Computed values

At the transition-state theory on rev-vdW-DF2//r2SCAN+rVV10 level, tricarbonyl(1,3-cyclohexadiene)ruthenium adsorbed on a full inhibitor layer of acetic acid (bound by AcOH → C2H3O2* + ½ H2; 7.6 per nm²) on clean Ru(0001) (1.57 nm² cell, gas at 10 Pa) (remark: not checked against measurements; with estimated vibrations) shows a log10 of the equilibrium fractional coverage by the intact molecule, ignoring reactions (250 °C) of -11.3. At the transition-state theory on rev-vdW-DF2//r2SCAN+rVV10 level, MoO2Cl2 adsorbed on a full inhibitor layer of benzotriazole (bound by benzotriazole → C6H5N3*; 2.0 per nm²), less one molecule per cell, on bare Mo(110) (1.54 nm² cell, gas at 10 Pa) (remark: not checked against measurements; with estimated vibrations) shows a log10 of the equilibrium fractional coverage by the intact molecule, ignoring reactions (400 °C) of 0.0.